Calculated properties

vacant Si site near the boundary between Si3N4 and a Si(111) substrate, 1.7 Å into the Si from interface 1, at a site bonded to 4 Si by HSE06 (remark: one site in one model; this method missed its lab check) => isotropic Si-29 hyperfine coupling constant of the atom with the largest spin density, charge state -1 -281.3 MHz
interstitial O near the polar-face SiO2/4H-SiC interfaces, model 3, 0.7 Å into the amorphous SiO2 from interface 1, the Si face, (0001), of 4H-SiC against SiO2, bonded to 1 C + 1 Si at charge +2, bonded to 2 Si at charge -2 by HSE06 (remark: one site in one model; a charge may be bound only by the small cell; this method missed its lab check) => isotropic Si-29 hyperfine coupling constant of the atom with the largest spin density, charge state -1 -222.2 MHz